1. RuCu [P4/mmm]: WC DOS near EF (about ±0.2 eV) 1.334 states/eV per atom, ⟨vF⟩ 3.853 10⁵ m/s